{"compound": "In2PSb", "space_group": "P3m1", "method": "DFT-PBEsol", "lowest zone-centre optic mode frequency (negative when imaginary) [1/cm]": 32.53}
{"compound": "Co2NiSi6", "space_group": "P-3m1", "method": "DFT-PBEsol", "DOS within ~0.2 eV of EF [states/eV per atom]": 0.229}
{"compound": "AlCdS2Cl", "space_group": "P2/m", "method": "DFT-r2SCAN", "density ρ [g cm⁻³]": 3.464, "mean distance to the closest neighbouring atom [Å]": 2.444, "lattice constant a [Å]": 4.332, "unit cell dimension b [Å]": 3.450, "cell length c [Å]": 7.794, "angle β between the conventional lattice vectors a and c [deg]": 100.5}
{"compound": "NiK2F4", "space_group": "I4/mmm", "method": "DFT-PBE", "remark": "not the ground state", "total magnetic moment per atom [μB per atom]": 0.29}